PET-OMat-S+D3(BJ) (machine-learned potential) run on ordered ZrPtGe0.5Si0.5 (R3m) (remark: without LO-TO splitting) finished: top zone-centre optical mode = 294 cm⁻¹